First-principles data

formula & space group & system & functional & remark & result \\
\hline
triclinic CuV$_2$O$_6$ & - & - & r2SCAN+rVV10 & - & magnetic moment 0.0 μB/atom \\
ordered AgGaTe$_{1.5}$S$_{0.5}$ & C2 & - & G0W0 from r2SCAN (with r2SCAN's spin-orbit coupling added) & - & theoretical least direct gap by G0W0 with spin-orbit coupling 1.38 eV; theoretical excess of the least direct gap over the band gap by G0W0 with spin-orbit coupling 0.00 eV \\
ordered AgInSe$_{1.5}$S$_{0.5}$ & C2 & interstitial beryllium ($\mathrm{Be_{i}}$) & a hydrogen-like model (on r2SCAN+rVV10's band mass) & a hydrogen-like estimate & defect's donor level, below the conduction-band bottom 0.01 eV; defect's deepest level, from the nearer band edge 0.05 eV \\
Mg2Si5N8 & Pmn21 & - & HSE06 hybrid DFT & - & theoretical band gap 3.1 eV \\